Simulation summary

- (100) tetragonal MnSr2O3F surface (P4/nmm), 9.5 Å thin film: HSE06 (remark: not the ground state; doubtful) electron affinity 2.5 eV
- YInSe3 (P3m1), Te substituting for Se (next to 1 In), 1 in 27: rVV10 substitutional energy 0.8 eV
- (110) tetragonal AlGa2Co3 surface (P4/mmm), 4.0 Å thin film: r²SCAN net magnetization 0.7 μ_B/atom
- NiCu2 (P-3m1), (0001) surface, 6.1 Å film: HSE06 E_vac − EF 4.8 eV
- (100) orthorhombic K3F2Br surface (Immm), 4.3 Å thin film: PBEsol ionization energy 5.4 eV
- Cd5SSe4 (I-4m2), (100) surface, 4.3 Å film: r2SCAN+rVV10 ionization energy 6.0 eV
- tetragonal Al3Pt4Y2Ge (P-4m2): r2SCAN+SOC density of states within about 0.4 eV of the Fermi energy 0.418 states/eV per atom
- Pt3PdNi4 (P4mm), (110) surface, 7.6 Å film: PBEsol E_vac − EF 5.3 eV